Simulation summary

Sr2MnOS3 (P21)
functional: r²SCAN
ρ: 3.72 g cm⁻³
decomposition energy ΔEd (compound minus competing phases): 69 meV atom⁻¹
cohesive energy per atom: 4.65 eV/atom